DFT results

According to r²SCANh, rhombohedral TlDySe2 (R-3m) has an atomic volume of 28.9 A^3/atom.